First-principles data

Q: What does DFT (r2SCAN) give for HgZnTe2 [P-4m2]?
A: The net spin moment is 0.00 Bohr magnetons per atom.

Q: What does RPBE give for the (110) surface of FeCo3 [Fm-3m] (remark: on (110), next to Co and Fe)?
A: The final-state energy E$_{FS}$ for H$_{2}$ dissociation (adjacent fragments, RPBE) is -0.69 eV.

Task: estimate the r2SCAN+rVV10 result for Ga$_{5}$As$_{3}$Te$_{3}$ [Pc].
Answer: shear modulus 33 GPa and Young's modulus E 82 GPa

Q: What does r2SCAN+rVV10 give for a (110) slab of ThTe [Pm-3m]?
A: The work function Φ is 2.62 eV.

Q: What does r2SCAN+rVV10 give for CuGeAsTe [I2$_{1}$2$_{1}$2$_{1}$]?
A: The bulk modulus B is 66 GPa.

Task: estimate the DFT (r2SCAN) result for the (001) surface of MoGa2 [Fddd].
Answer: γ$_{surf}$ 1.58 J m-2

Task: estimate the DFT (r2SCAN) result for ThRh$_{2}$In [P6$_{3}$/mmc].
Answer: elongation of the equilibrium crystal shape 1, equilibrium crystal shape (ECS) flatness 1.16, relative area of the most exposed facet family in the Wulff construction 31 %, surface energy weighted by Wulff facet area fractions 1.27 J m-2, formation energy of a 5 nm nanoparticle -0.602 eV per atom and degree of sphericity of the equilibrium crystal habit 0.97

Q: What does DFT (PBEsol) give for a (010) slab of Ti$_{4}$Nb$_{3}$Mo$_{2}$ [P-1]?
A: The γ$_{surf}$ is 2.23 J m-2.

Q: What does DFT (r2SCAN) give for Y3HfRh4 [P4/mmm]?
A: The formation energy of the most stable exchange antisite pair is 0.05 eV.

Task: estimate the DFT (r2SCAN) result for a (001) slab of Zn$_{8}$NiTa$_{15}$N$_{32}$ [C2] (spin-restricted).
Answer: γ$_{surf}$ 1.28 J m-2

Q: What does r2SCAN+rVV10 give for ScSn$_{3}$ [Pm-3m] (spin-restricted)?
A: The average volume per atom is 23.9 Å³ per atom.

Task: estimate the DFT (r2SCAN) result for Ca3Cu2Al7 [R-3m].
Answer: D$_{calc}$ 3.17 g/cm³, E$_{compound}$ − E$_{competing}$ phases 3 meV/atom, cohesion energy 3.62 eV per atom and density of states at the Fermi level 0.36 per eV per atom